First-principles data

- substitutional F at the O site in amorphous InGaZnO$_4$ quenched at 3 K/ps, at an O site originally bonded to Ga at 1.82 Å, Zn at 1.91 Å, In at 2.07 Å: HISS (remark: a learned potential made the glass; not checked against measurements; one site in one model; the ion has left its site, so it's more like an interstitial near a neutral vacancy; includes a lasting rearrangement of the glass) E$_c$ − ε(+/−) -0.19 eV